DFT results

Within PBEsol, the band of the Al-O stretch of OH bonded to two Al (mixed with the Al-O stretch of OH bonded to two Al and Ru; one mode per cell) at the reacting site after the step O-H* + Ru(EtCp)2 → O-Ru(EtCp)* + EtCpH on hydroxylated α-Al₂O₃(0001) (15.3 bridging OH/nm²) (1.4 nm² supercell) (remark: not checked against measurements; the product may have lower forms; less sure, as it couples to atoms that were held) is found to have an infrared intensity per cell for polarization perpendicular to the surface of 1.5 km/mol.
An O atom (bonded to 2 In and 2 Zn; 2.57 Å from the defect) at interstitial H (charge -1; as a hydroxyl; nearest metals Zn at 2.5 Å, Zn at 2.6 Å, Zn at 2.6 Å, In at 2.7 Å and In at 2.7 Å) in amorphous In-Zn oxide (In:Zn = 1:2) was studied in LAK on r²SCAN geometries (remark: such values missed their lab check; a learned potential made the glass; it may ionize in a larger cell; metals trap two of the electrons, and in HSE06 such forms are almost never as stable as charge +1; includes a lasting rearrangement of the glass), where its ¹⁷O C_Q equals -2.33 MHz.
An O atom (bonded to 2 In and 2 Zn; to 1 In and 3 Zn without the defect; 3.60 Å from the defect) at interstitial H (charge -1; as a hydroxyl; nearest metals In at 2.2 Å, In at 2.5 Å, Zn at 2.5 Å, In at 2.9 Å and Zn at 3.2 Å) in amorphous In-Zn-O with In:Zn = 2:1 was studied in r²SCAN (remark: such values missed their lab check; a learned potential made the glass; it may ionize in a larger cell; metals trap two of the electrons, and in HSE06 such forms are almost never as stable as charge +1), where its ¹⁷O C_Q equals -3.02 MHz and its asymmetry parameter of the nuclear quadrupole interaction equals 0.56.
F at the Cu(111)/B1-TaN(111) CSL interface (Ta termination) (solute substitution for Cu at a distance of 0.2 Å from the interface plane, one solute per 0.72 nm², 13:9 surface-cell coincidence, 13.9° rotation, strain on TaN -2.3% and -2.3%) was studied in r²SCAN (remark: not checked against measurements; an idealized interface, with no sites tried inside the TaN; the partner has distorted; the solute relaxes over 1 Å off that site), where its ΔE_seg (bulk Cu substitutional reference, negative = exothermic segregation) equals -1.06 eV.
Within PBEsol, the band of the Si-O stretch of OH bonded to In and Si (one mode per cell) at the reacting site after the step O-SiMe3* + InMe3 → O-InMe2* + SiMe4 (earlier: SiMe3(NMe2) binds at O-H and loses NMe2 as HNMe2) on alpha-cristobalite SiO₂ (101) surface carrying 4.9 × 10¹⁴ single silanols/cm² (1.6 nm² supercell) (remark: not checked against measurements; another conformer than in r2SCAN+rVV10; the product may have lower forms; rough, from few k-points) is found to have an IR intensity per cell summed over both in-plane directions of 200 km/mol.
Si–O bond cleavage in Si(OH)₂F-OSi(OH)₃ (a cluster model of SiO₂) by F⁻ in aqueous solution (extra explicit waters: 2, etchant: 1 M, mechanism: associative) was studied in ωB97M-V/SMD//B3LYP-D4 (remark: this method missed its lab check), where its gas-phase electronic component of the free-energy barrier at 25 °C equals 34.4 kJ mol⁻¹, its implicit-solvent correction to the activation free energy at 25 °C equals 38.0 kJ mol⁻¹, its zero-point energy contribution to the Gibbs free energy of activation at 25 °C equals -5.5 kJ mol⁻¹, its ΔH_therm contribution to ΔG‡(25 °C) equals 0.0 kJ mol⁻¹ and its activation entropy term −TΔS‡ at 25 °C equals -3.9 kJ mol⁻¹.
Within ωB97M-V/SMD//B3LYP-D4 with no outer waters, Pt(NH₂OH)(OH)(H₂O)₂⁺ (aq) (square planar, singlet, ligand bound by 1 amine N, protonated at O on N; ligand, in any protonation state: hydroxylamine) is found to have an intrinsic atomic orbital partial charge on platinum of 0.85 e, an intrinsic atomic orbital (IAO) charge of the NH₂OH ligand of 0.25 e, a mean IAO partial charge on the H₂O ligands of 0.20 e, a net IAO charge on coordinated hydroxide of -0.50 e and a highest IAO charge on any H atom of 0.451 e.
2,2,6,6-tetramethyl-3,5-heptanedione (enol) adsorbed on hydroxylated anatase TiO2(001), with 4.7 terminal OH per nm² (molecularly adsorbed at 0.39 per nm²) was studied in r²SCAN+rVV10 (remark: not checked against measurements; the real surface's reconstruction is left out), where its adsorption energy E_ads (negative = exothermic) equals -1.12 eV.
MoCp2 adsorbed on Si-terminated Mo5Si3(110) was studied in rev-vdW-DF2, where its net adsorbate charge (Bader partitioning of the electron density) equals -0.10 e, its work function change upon adsorption at one adsorbate per 1.68 nm² equals -1.09 eV and its highest harmonic wavenumber of the adsorbate equals 3148 cm-1.
cubic aluminum nitride (F4̄3m) (tensile axis ∥ [110], all other σij = 0) was studied in r²SCAN, where its lateral strain ε_lat parallel to [001] at 1% axial extension equals -0.6 %, its lateral strain ε_lat parallel to [001] at 2.5% axial extension equals -1.5 %, its lateral strain ε_lat parallel to [001] at 5% axial extension equals -3.3 %, its lateral strain ε_lat parallel to [001] at 7.5% axial extension equals -5.2 %, its lateral strain ε_lat parallel to [001] at 10% axial extension equals -7.3 % and its lateral strain ε_lat parallel to [001] at 12.5% axial extension equals -9.6 %.
Within rev-vdW-DF2, the elementary step SiH₃F* → SiH₃* + F* at the Co/Si-terminated (110) surface of CoSi₂ (remark: this method missed its lab check; it probably has a faster way to split; only an estimate, as no saddle converged; a reactant or product has no intact minimum) is found to have a transition-state energy relative to the gas-phase reactant of -0.21 eV.
Within ωB97X-D3(BJ), the transition state of the gas-phase oxidative addition CuCp + SiH4 → CuH(SiH3)Cp (triplet pathway) is found to have an imaginary frequency magnitude of 304 cm-1, a Hirshfeld partial charge summed over the first reactant's atoms of 0.27 e and an α minus β electron population on the first reactant's atoms of 1.44.
atomic B on the Al/Co-terminated CoAl(110) surface (1.5 B atoms/nm², most stable site) was studied in rev-vdW-DF2, where its largest atomic displacement in the host lattice equals 0.08 Å and its strain energy in the host matrix equals 0.10 eV.
Within RPBE on r²SCAN geometries, one impact of a neutral 25 eV Ne atom on bare monoclinic HfO2(-111) (incident along the normal, on a line that passes 0.80 Å from O 1.2 Å below the top and 1.59 Å from Hf 1.2 Å below the top, slab at 0 K, at the moment of the greatest force on the projectile) (remark: not checked against measurements; one trajectory, not a mean) is found to have a potential energy V (zero for the slab at rest with the projectile far away) of 11.39 eV.
A defect pair of a P atom occupying a Te lattice site and an interstitial H atom in zinc-blende cadmium telluride (ground-state configuration in each charge state) was studied in HSE06 (remark: not checked against measurements), where its Ω_rel at q = 0 equals -3.1 Å^3, its slope of the defect formation energy versus biaxial strain in the (001) plane (tensile positive) for charge state 0 equals 5 meV/%, its minimum ∂E_form/∂ε over orientations, uniaxial tension along [110] with lateral relaxation, charge state 0 equals -3 meV/% and its highest slope of formation energy vs. tensile strain among defect orientations, uniaxial stress along [110], charge 0 equals 8 meV/%.
Within PBEsol on HSE06 geometries, a Si dangling bond (backed by three N) with Al in place of the Si (charge 0; 1.8 Å into the amorphous Si3N4 from the interface; nearest its centre are Al at 0.0 Å, N at 1.8 Å and N at 1.8 Å) in a stack of SiO2 on Si3N4 (remark: atoms' shifts narrowly missed their lab check; one small model of the interface) is found to have a defect-induced initial-state Si 2p binding-energy shift for one atom 3.2 Å from the defect center (lower-valued of 2 site types at that distance) of -0.21 eV, a defect-induced initial-state Si 2p binding-energy shift for one atom 3.2 Å from the defect center (higher-valued of 2 site types at that distance) of -0.14 eV, a defect-induced initial-state N 1s CLS of a single atom at 3.3 Å from the centre of the defect of 0.02 eV, a defect-induced O 1s XPS binding energy shift in the initial-state approximation, averaged over 2 atoms located 3.4 Å from the center of the defect of 0.01 eV, a defect-induced initial-state N 1s CLS of a single atom at 3.4 Å from the centre of the defect of 0.02 eV and a defect-induced initial-state N 1s CLS of a single atom at 3.6 Å from the centre of the defect of -0.01 eV.
A Si atom (bonded to 1 Si at 2.36 Å and 2 Ge at 2.39 to 2.56 Å; 2.0 Å from the defect's centre; 3.5 Å into the Si0.5Ge0.5 from the interface) at a Ge vacancy (charge 0; 2.1 Å into the Si0.5Ge0.5 from the interface) in a stack of pseudomorphic Si0.5Ge0.5 on Si(001) was studied in HSE06 ΔSCF (remark: atoms' shifts narrowly missed their lab check; one small model of the interface; the frozen core made Si's shifts 12% too large in test molecules), where its Si 2p core-level shift relative to the mean binding energy inside defect-free Si₀.₅Ge₀.₅ equals 0.13 eV.
Within PBE0-D3(BJ)/SMD//B3LYP-D4, the aqueous cleavage of the Ge-Si bond of Ge(OH)-Si at a corner of a ten-atom cage cut from silicon and capped with H, as on a (111) face, with Si elsewhere (a cluster model of SiGe) by F⁻ (microsolvated by 3 additional H2O, c(etchant) = 1 mol/L, direct path without an adduct) (remark: this method missed its lab check) is found to have a relative Gibbs energy of the pre-reactive complex (25 °C, separated reactants as zero) of 23.4 kJ mol⁻¹, a free-energy barrier from the separated reactants for Ge–F bond formation and Ge–Si bond cleavage with hydrogen transfer at 25 °C of 146.6 kJ mol⁻¹ and a ΔG(separated reactants → product complex) at 25 °C of 60.8 kJ mol⁻¹.
A defect pair of a Si atom occupying a Ga lattice site and a vacant Ga site in wurtzite gallium nitride (P6₃mc) (ground-state configuration in each charge state) was studied in DD-r²SCAN (remark: not checked against measurements), where its Ω_rel for q = -1 with EF at the valence-band maximum equals -2.7 Å^3, its relaxation volume in charge state -1 with the Fermi level at the conduction band minimum equals -8.7 Å^3, its biaxial strain coefficient of the formation energy ((001) plane, tensile strain positive) in charge state -1, Fermi energy at the valence-band maximum equals 65 meV/%, its strain derivative of the defect formation energy for uniaxial stress along [100] (tensile strain positive), charge state -1, EF at the VBM, minimum over defect orientations equals -3 meV/% and its upper limit over orientations of the formation energy vs. tensile strain slope, uniaxial stress along [100], charge -1, Fermi energy at the valence band edge equals 50 meV/%.
Cl migration by the interstitial mechanism in Au (Fm-3m) was studied in RPBE + harmonic transition-state theory on rescaled r²SCAN geometries and vibrations (remark: not checked against measurements; the small cell strains the interstitial, raising its energy; the small cell strains the saddle, raising its energy; the barrier differs much at the rougher settings that chose the path; most of the impurity would be trapped at vacancies, so a measured diffusivity would be lower), where its log10 diffusivity (m²/s, T = 100 °C) equals -10.5, its log10 diffusivity (m²/s, T = 400 °C) equals -8.5, its log10 diffusivity (m²/s, T = 800 °C) equals -7.5, its activation energy for diffusion from the Arrhenius slope at 400 °C equals 0.34 eV and its common logarithm of the diffusion frequency factor D₀ in m²/s at 400 °C equals -5.9.
Reacted TiCl4 (split into Cl3Ti (on F, O and Zn) and Cl (on Zn)) on wurtzite ZnO(101̄0) fluorinated to 11.9 F/nm² (at a coverage of 0.75/nm²) was studied in r²SCAN on r²SCAN+rVV10 geometries (remark: the surface is metastable, as it has a lower form; other products may be lower), where its adsorption-induced vacuum level shift ΔE_vac (relative to the surface without adsorbate) equals -0.37 eV.
Within DD-RSH-CAM, an interstitial W atom in cubic scandium oxide (remark: a lower state may be missing; a charge may not be stable; this method missed its lab check on levels) is found to have a zero-phonon line energy E_ZPL for capture of a hole by the defect with charge +2 of 4.03 eV, a structural relaxation energy after a defect of charge +2 captures a hole of 0.93 eV, an average vibrational quantum for hole capture by a center of charge +2 of 75 meV, a lower limit on the Huang–Rhys factor for hole capture by a center of charge +2 of 12.5, a classical barrier height Eb for nonradiative h⁺ capture at q = +2 of 2.58 eV and a luminescence band maximum for radiative capture of a hole by the defect with charge +2 of 3.10 eV.
An In atom (bonded to 6 O; 4.00 Å from the defect) at an O vacancy (charge 0; the missing O was bonded to 1 In, 1 Ga and 1 Zn; nearest metals Ga at 1.7 Å, Zn at 1.8 Å, Zn at 2.6 Å, In at 2.9 Å and Ga at 3.7 Å) in amorphous In-Ga-Zn oxide (In:Ga:Zn = 2:1:2) was studied in r²SCAN (remark: not checked against measurements; a learned potential made the glass; with the core hole its sign may differ), where its initial-state In 1s core-level binding energy shift relative to the In average in the defect-free film equals 0.39 eV and its initial-state In 1s core-level shift (CLS) from the same atom's binding energy in the pristine structure equals 0.10 eV.
Within HSE06, Cu on Ge's site in rutile GeO2 (P42/mnm) (charge +1, spin 2, about C2v symmetry, nucleus: Ge with 6 O at 1.82 to 1.98 Å, 2.94 Å from the atom with the most spin, mean of 2 alike) (remark: the isotropic part lacks core polarization) is found to have a smallest-magnitude principal value of the ⁷³Ge hyperfine tensor of 3.14 MHz, a ⁷³Ge principal hyperfine coupling constant of intermediate magnitude of 3.37 MHz and a ⁷³Ge A-tensor eigenvalue of largest magnitude of 3.46 MHz.